Computed values

* Zr6TiBi2 [P-62m, #189]: DFT (r2SCAN) magnitude of CQ(Bi) 69.0 MHz, highest nuclear quadrupole resonance frequency of bismuth 11.5 MHz
* C13H21BrMgO [P-1, #2]: r²SCAN+rVV10 magnitude of CQ(O) 11.4 MHz, highest nuclear quadrupole resonance frequency of oxygen 3.14 MHz, principal component of the electric field gradient at the bromine site -10.1 ×10²¹ V/m², EFG asymmetry (Br) 0.26, magnitude of CQ(Br) 75.8 MHz, highest nuclear quadrupole resonance frequency of bromine 38.3 MHz
* Ba2MgGa2 [Immm]: DFT (r2SCAN) magnitude of CQ(Mg) 13.5 MHz, highest nuclear quadrupole resonance frequency of magnesium 3.74 MHz, principal component of the electric field gradient at the gallium site 3.83 ×10²¹ V/m², EFG asymmetry (Ga) 0.24, magnitude of CQ(Ga) 15.8 MHz, highest nuclear quadrupole resonance frequency of gallium 7.99 MHz
* LaScC [Pmmn, #59]: r²SCAN+rVV10 magnitude of CQ(Sc) 31.9 MHz, highest nuclear quadrupole resonance frequency of scandium 6.79 MHz, principal component of the electric field gradient at the carbon site -0.60 ×10²¹ V/m², EFG asymmetry (C) 0.80